decomposition of adsorbed SiN(C(CH3)(NCH3))(CH3) to adsorbed Me-amd and an adsorbed silicon atom on Ru(10-15), Me-amd: N,N'-dimethylacetamidinate
functional: harmonic transition-state theory on RPBE//rev-vdW-DF2
log10 k_fwd (s⁻¹) at 200 °C: 6.3
log10 k_fwd (s⁻¹) at 300 °C: 7.4
log10 k_fwd (s⁻¹) at 400 °C: 8.2
log10 of the reverse rate constant in s⁻¹ at 300 °C, per site at unit coverages: 5.2

CH3Cl on Co/Si-terminated CoSi2(110)
functional: optB88-vdW//rev-vdW-DF2
remark: the same calculation in rev-vdW-DF2 missed its lab check on binding energies
Gibbs adsorption energy within the harmonic approximation at 200 °C and 10 Pa: 0.51 eV
Gibbs adsorption energy within the harmonic approximation at 300 °C and 10 Pa: 0.72 eV
Gibbs adsorption energy within the harmonic approximation at 400 °C and 10 Pa: 0.94 eV

cleavage of the Ge–H bond in the SiGe cluster model Ge(SiH3)2(OH)-H by aqueous F⁻, plus 3 explicit H2O, etchant conc. 1 M, proceeding associatively
functional: PBE0-D3(BJ)/SMD//B3LYP-D4
remark: this method missed its lab check; ωB97M-V's barriers for Ge and SiGe are far above those from measured etch rates
Gibbs free energy barrier at 25 °C (largest rise from the reactants or any preceding minimum): 137.5 kJ/mol
log₁₀(k_TST/s⁻¹) per bond (25 °C, [etchant] = 1 M): -11.3

isolated C⁰–W⁰ atom pair, state: lowest found, energy reference: free atoms
functional: scalar-relativistic ωB97M-V
remark: not checked against measurements; lacks spin-orbit coupling, which matters here
potential energy of interaction with the atoms 0.8 Å apart: 122.9 eV
potential energy of interaction with the atoms 0.9 Å apart: 69.95 eV
potential energy of interaction with the atoms 1 Å apart: 38.81 eV
potential energy of interaction with the atoms 1.1 Å apart: 20.28 eV
potential energy of interaction with the atoms 1.2 Å apart: 9.027 eV
potential energy of interaction with the atoms 1.3 Å apart: 2.214 eV

reaction Ge(GeH3)(OH)2-GeH3 + H2F3⁻ (Ge-Ge cleavage, aqueous, Ge cluster model), plus 3 explicit H2O, etchant conc. 1 M, proceeding associatively
functional: ωB97M-V/SMD//B3LYP-D4
remark: this method missed its lab check
ΔE_el(separated reactants → product complex): -63.7 kJ/mol

low-density a-InGaZnO4 model with ρ = 4.75 g·cm⁻³, O atom (bonded to 1 Ga and 2 Zn; 2.83 Å from the defect) at interstitial H (charge -1; as a hydroxyl; nearest metals Zn at 2.5 Å, Zn at 2.5 Å, Zn at 3.2 Å, Ga at 3.6 Å and In at 3.6 Å)
functional: DFT (r2SCAN)
remark: not checked against measurements; a learned potential made the glass; metals trap two of the electrons, and in HSE06 such forms are almost never as stable as charge +1; without the cell's charged background, about 0.2 eV higher per unit of positive charge; with the core hole its sign may differ
initial-state O 1s binding energy relative to the average for oxygen in the defect-free film: -0.43 eV
initial-state contribution to the O 1s binding energy shift, referenced to the same atom with no defect present: -0.22 eV

GeCl2⁺ + OH dissociation channel of isolated GeCl2(OH)⁺
functional: ωB97M-V//ωB97X-D3(BJ)
remark: not checked against measurements
D(0 K): 4.02 eV

an isolated pair of neutral Be and Ca atoms, lowest electronic state found, relative to the separate atoms
functional: scalar-relativistic MP2
remark: not checked against measurements
potential energy of interaction with the atoms 0.7 Å apart: 102.1 eV
potential energy of interaction with the atoms 0.8 Å apart: 66.90 eV
potential energy of interaction with the atoms 0.9 Å apart: 43.71 eV
potential energy of interaction with the atoms 1 Å apart: 28.99 eV
potential energy of interaction with the atoms 1.1 Å apart: 19.91 eV
potential energy of interaction with the atoms 2 Å apart: 2.633 eV